DFT results

| crystal | case | theory | remark | I_IR per cell (E ⊥ surface) [km/mol] |
|---|---|---|---|---|
| α-cristobalite SiO2(101) with 4.9 single silanols per nm² | band of the antisymmetric N-H stretch of NH2 bonded to Hf (one mode per cell) at the reacting site after the step O-HfBr3* + NH3 → O-HfBr2(NH2)* + HBr (earlier: HfBr4 binds at O-H and loses Br as HBr), 1.6 nm² cell | HSE06-D3(BJ) | not checked against measurements; the product may have lower forms | 9.3 |